DFT results

formula & system & functional & remark & result \\
\hline
amorphous InGaZnO4 of low density (5.24 g/cm³) & In atom (neighbours O at 2.13, 2.15, 2.17, 2.18, 2.22 and 2.45 Å; nearest metal In at 3.22 Å; 4.48 Å from the defect) at an O vacancy (charge +1; the missing O was bonded to 2 In and 1 Zn; nearest metals In at 2.0 Å, In at 2.0 Å, Zn at 2.2 Å, Zn at 3.1 Å and Ga at 3.1 Å) & LAK on r2SCAN geometries & not checked against measurements; a learned potential made the glass; the isotropic part lacks core polarization; this form is never the stable one in HSE06 & a$_{iso}$(¹¹⁵In) 72.0 MHz; principal value of A(¹¹⁵In) with the smallest magnitude 70.2 MHz; ¹¹⁵In HFCC (intermediate-magnitude principal component) 70.6 MHz; ¹¹⁵In HFCC (largest-magnitude principal component) 75.3 MHz \\
amorphous In-Ga-Zn-O (In:Ga:Zn = 2:3:1) & In atom (neighbours O at 2.11, 2.12, 2.16, 2.16 and 2.21 Å; nearest metal Ga at 3.02 Å; 2.36 Å from the defect) at an O vacancy holding two H (charge +1; as H2; the missing O was bonded to 1 In, 2 Ga and 1 Zn; nearest metals Ga at 2.1 Å, Ga at 2.3 Å, In at 2.4 Å, Zn at 2.8 Å and Ga at 3.4 Å) & LAK on r2SCAN geometries & not checked against measurements; a learned potential made the glass; the isotropic part lacks core polarization; this form is never the stable one in HSE06 & a$_{iso}$(¹¹⁵In) 396 MHz; principal value of A(¹¹⁵In) with the smallest magnitude 373 MHz; ¹¹⁵In HFCC (intermediate-magnitude principal component) 373 MHz; ¹¹⁵In HFCC (largest-magnitude principal component) 441 MHz \\
amorphous In-Ga-Zn-O (In:Ga:Zn = 2:1:1) & In atom (neighbours O at 2.13, 2.14, 2.15, 2.18, 2.25 and 2.33 Å; nearest metal In at 3.22 Å; 5.32 Å from the defect) at an O vacancy (charge +1; the missing O was bonded to 1 Ga and 2 Zn; nearest metals Ga at 1.8 Å, Zn at 2.0 Å, Zn at 2.8 Å, Zn at 3.0 Å and Zn at 3.3 Å) & LAK on r2SCAN geometries & not checked against measurements; a learned potential made the glass; the isotropic part lacks core polarization; this form is never the stable one in HSE06 & a$_{iso}$(¹¹⁵In) 72.2 MHz; principal value of A(¹¹⁵In) with the smallest magnitude 67.4 MHz; ¹¹⁵In HFCC (intermediate-magnitude principal component) 68.0 MHz; ¹¹⁵In HFCC (largest-magnitude principal component) 81.0 MHz \\
amorphous indium gallium oxide with an atomic In:Ga ratio of 1:2 & In atom (neighbours O at 1.99, 2.07, 2.13 and 2.27 Å; nearest metal Ga at 3.00 Å; 2.29 Å from the defect) at an O vacancy (charge +1; the missing O was bonded to 4 In; nearest metals In at 2.2 Å, In at 2.3 Å, In at 2.3 Å, Ga at 3.3 Å and Ga at 3.6 Å) & HSE06 on r2SCAN geometries & not checked against measurements; a learned potential made the glass; it may ionize in a larger cell; this method's Ga and In couplings were 30 to 70% too small in two measured radicals; the isotropic part lacks core polarization; this form is never the stable one in HSE06 & a$_{iso}$(¹¹⁵In) 1263 MHz; principal value of A(¹¹⁵In) with the smallest magnitude 1229 MHz; ¹¹⁵In HFCC (intermediate-magnitude principal component) 1234 MHz; ¹¹⁵In HFCC (largest-magnitude principal component) 1325 MHz \\
amorphous In-Ga-Zn-O (In:Ga:Zn = 5:1:3) & In atom (neighbours O at 2.11, 2.19, 2.21, 2.25, 2.34 and 2.42 Å; nearest metal Ga at 3.03 Å; 4.7 Å from the defect) at an O vacancy (charge +1; the missing O was bonded to 2 In, 1 Ga and 1 Zn; nearest metals Ga at 1.8 Å, Zn at 2.0 Å, In at 2.5 Å, In at 3.0 Å and Ga at 3.5 Å) & LAK on r2SCAN geometries & not checked against measurements; a learned potential made the glass; the isotropic part lacks core polarization; this form is never the stable one in HSE06 & a$_{iso}$(¹¹⁵In) 28.6 MHz; principal value of A(¹¹⁵In) with the smallest magnitude 27.5 MHz; ¹¹⁵In HFCC (intermediate-magnitude principal component) 28.4 MHz; ¹¹⁵In HFCC (largest-magnitude principal component) 29.8 MHz \\
amorphous indium gallium oxide with an atomic In:Ga ratio of 1:5 & metal with the most spin at an O vacancy holding one H (charge 0; with one electron trapped on metals) & HSE06 on r2SCAN geometries & not checked against measurements; a learned potential made the glass; this method's Ga and In couplings were 30 to 70% too small in two measured radicals; the isotropic part lacks core polarization; such forms are almost never the stable ones; most sites may ionize in a larger cell; some sites aren't minima in HSE06 & isotropic ¹¹⁵In hyperfine coupling (mean over 5 sites where that is In) 4971 MHz; minimum ¹¹⁵In a$_{iso}$ across the 5 sites where that metal is indium 3005 MHz; Fermi-contact term of the ¹¹⁵In hyperfine interaction (highest value among 5 sites where that atom is In) 6785 MHz; scatter (1σ) of the isotropic ¹¹⁵In hyperfine coupling (over 5 sites where that is In) 1570 MHz \\
amorphous In-Ga-Zn oxide (In:Ga:Zn = 2:1:2) & In atom (neighbours O at 2.14, 2.21, 2.24, 2.26 and 2.26 Å; nearest metal Zn at 2.95 Å; 4.81 Å from the defect) at an O vacancy holding one H (charge 0; as H on metal; the missing O was bonded to 3 In and 1 Ga; nearest metals Ga at 1.8 Å, In at 2.4 Å, In at 2.5 Å, In at 2.6 Å and Ga at 3.4 Å) & HSE06 on r2SCAN geometries & not checked against measurements; a learned potential made the glass; it may ionize in a larger cell; this method's Ga and In couplings were 30 to 70% too small in two measured radicals; the isotropic part lacks core polarization; this form is never the stable one in HSE06 & a$_{iso}$(¹¹⁵In) 36.5 MHz; principal value of A(¹¹⁵In) with the smallest magnitude 35.7 MHz; ¹¹⁵In HFCC (intermediate-magnitude principal component) 35.9 MHz; ¹¹⁵In HFCC (largest-magnitude principal component) 37.8 MHz \\
amorphous In-Ga-Zn-O (In:Ga:Zn = 4:1:1) & In atom (neighbours O at 2.16, 2.18, 2.25, 2.26 and 2.29 Å; nearest metal Ga at 3.03 Å; 1.85 Å from the defect) with the most spin in its sphere at an O vacancy (charge +1; the missing O was bonded to 2 In and 1 Ga; nearest metals In at 1.9 Å, In at 2.0 Å, Ga at 2.8 Å, In at 3.2 Å and In at 4.0 Å) & HSE06 on r2SCAN geometries & not checked against measurements; a learned potential made the glass; it may ionize in a larger cell; this method's Ga and In couplings were 30 to 70% too small in two measured radicals; the isotropic part lacks core polarization; this form is never the stable one in HSE06 & a$_{iso}$(¹¹⁵In) 2510 MHz; principal value of A(¹¹⁵In) with the smallest magnitude 2452 MHz; ¹¹⁵In HFCC (intermediate-magnitude principal component) 2458 MHz; ¹¹⁵In HFCC (largest-magnitude principal component) 2620 MHz \\
amorphous In-Ga-Zn-O (In:Ga:Zn = 3:1:2) & In atom (neighbours O at 2.04, 2.13, 2.16, 2.26, 2.33 and 2.37 Å; nearest metal Zn at 3.03 Å; 3.87 Å from the defect) at interstitial H (charge 0; as H on metal; nearest metals Zn at 1.7 Å, Zn at 1.8 Å, Zn at 3.0 Å, In at 3.6 Å and In at 3.7 Å) & DFT-r2SCAN & a learned potential made the glass; the structure isn't a minimum in HSE06; this method's Ga and In couplings were 30 to 70% too small in two measured radicals; the isotropic part lacks core polarization; this form is never the stable one in HSE06 & a$_{iso}$(¹¹⁵In) -56.0 MHz; principal value of A(¹¹⁵In) with the smallest magnitude -55.4 MHz; ¹¹⁵In HFCC (intermediate-magnitude principal component) -55.9 MHz; ¹¹⁵In HFCC (largest-magnitude principal component) -56.6 MHz \\
amorphous In-Ga-Zn-O (In:Ga:Zn = 1:1:4) & In atom (neighbours O at 2.09, 2.11, 2.18, 2.24 and 2.31 Å; nearest metal Zn at 3.09 Å; 5.22 Å from the defect) at an O vacancy (charge +1; the missing O was bonded to 2 Ga and 2 Zn; nearest metals Ga at 1.8 Å, Ga at 1.9 Å, Zn at 2.5 Å, Zn at 2.7 Å and Zn at 3.3 Å) & LAK on r2SCAN geometries & not checked against measurements; a learned potential made the glass; it may ionize in a larger cell; the isotropic part lacks core polarization; this form is never the stable one in HSE06 & a$_{iso}$(¹¹⁵In) 154 MHz; principal value of A(¹¹⁵In) with the smallest magnitude 151 MHz; ¹¹⁵In HFCC (intermediate-magnitude principal component) 152 MHz; ¹¹⁵In HFCC (largest-magnitude principal component) 158 MHz \\
amorphous In-Ga-Zn-O (In:Ga:Zn = 3:2:1) & In atom (neighbours O at 2.08, 2.13, 2.21, 2.21 and 2.27 Å; nearest metal Zn at 3.30 Å; 5.21 Å from the defect) at an O vacancy holding two H (charge +1; as H2; the missing O was bonded to 2 In, 1 Ga and 1 Zn; nearest metals Ga at 2.0 Å, Zn at 2.6 Å, In at 2.8 Å, In at 3.1 Å and In at 3.6 Å) & HSE06 on r2SCAN geometries & not checked against measurements; a learned potential made the glass; it may ionize in a larger cell; this method's Ga and In couplings were 30 to 70% too small in two measured radicals; the isotropic part lacks core polarization; this form is never the stable one in HSE06 & a$_{iso}$(¹¹⁵In) 402 MHz; principal value of A(¹¹⁵In) with the smallest magnitude 395 MHz; ¹¹⁵In HFCC (intermediate-magnitude principal component) 395 MHz; ¹¹⁵In HFCC (largest-magnitude principal component) 414 MHz \\
amorphous In-Ga-Zn-O (In:Ga:Zn = 1:3:2) & In atom (neighbours O at 2.04, 2.08, 2.08, 2.24 and 2.25 Å; nearest metal Ga at 3.06 Å; 5.02 Å from the defect) at an O vacancy (charge +1; the missing O was bonded to 3 Ga; nearest metals Ga at 1.7 Å, Ga at 1.8 Å, Ga at 1.9 Å, Zn at 3.5 Å and Zn at 3.5 Å) & HSE06 on r2SCAN geometries & not checked against measurements; a learned potential made the glass; this method's Ga and In couplings were 30 to 70% too small in two measured radicals; the isotropic part lacks core polarization; this form is never the stable one in HSE06 & a$_{iso}$(¹¹⁵In) 61.6 MHz; principal value of A(¹¹⁵In) with the smallest magnitude 59.0 MHz; ¹¹⁵In HFCC (intermediate-magnitude principal component) 59.5 MHz; ¹¹⁵In HFCC (largest-magnitude principal component) 66.2 MHz \\